{"formula": "Y2OSeF2", "sg": "R-3m", "xc": "HSE06", "calculated lowest direct bandgap [eV]": 3.883}
{"formula": "rhombohedral HgGa4As4Se", "sg": "No. 160", "xc": "PBEsol", "remark": "doubtful", "Tr(κL)/3 at 300 K [W m⁻¹ K⁻¹]": 3.910, "κL along the c axis at 300 K [W m⁻¹ K⁻¹]": 1.150, "average lattice thermal conductivity of the isotopically pure crystal at 300 K [W m⁻¹ K⁻¹]": 3.961}
{"formula": "BaAl2SnO6", "sg": "R-3", "xc": "PBEsol", "mean atomic volume [Å³ per atom]": 14.2}
{"formula": "cubic perovskite barium zirconate", "case": "uniaxial strain ∥ [001]: +2%, transverse dimensions constant", "xc": "rigid-ion Morse (force field)", "strain energy Es [meV atom⁻¹]": 6.364, "σ_uniaxial (tensile > 0) [GPa]": 6.608}
{"formula": "orthorhombic CsNa2Bi", "sg": "No. 59", "case": "uniaxial strain ∥ [010]: -1.5%, transverse dimensions constant", "xc": "r2SCAN", "softest optical mode frequency at q = 0 (negative if unstable) [cm^-1]": 37.08}
{"formula": "cubic Ag3Al", "sg": "No. 221", "case": "cell parameters taken from Ag3In", "xc": "LDA (VWN)", "N(E) within ~0.2 eV of EF [states/eV per atom]": 0.330, "mean carrier speed at the Fermi energy [10⁵ m/s]": 10.99}
{"formula": "orthorhombic Na2PdPtP2S8", "sg": "No. 69", "xc": "HSE12", "effective mass of electrons [m₀]": 0.53}
{"formula": "trigonal InGa3P3Sb", "sg": "No. 156", "xc": "LDA", "mean atomic volume [Å³ per atom]": 22.9}
{"formula": "cubic Ta3NbCo4Ge4", "sg": "No. 215", "case": "-0.5% [110] uniaxial strain", "xc": "r2SCAN", "mean atomic volume [Å³ per atom]": 15.1}
{"formula": "tetragonal MgScGa6", "sg": "No. 123", "xc": "optB86b-vdW", "formation energy [eV per atom]": -0.28}
{"formula": "trigonal Mn2SiMoC4", "sg": "No. 156", "xc": "mBEEF", "calculated band gap [eV]": 0.00}
{"formula": "SnPb2SiO8", "sg": "C2/m", "xc": "r2SCAN", "harmonic mean of the directional hole effective masses [m₀]": 3.010, "shear modulus (VRH average) [GPa]": 82.35, "E_Hill [GPa]": 214.6, "Hill-averaged Poisson ratio": 0.303, "aggregate compressional wave velocity VP [km/s]": 6.016}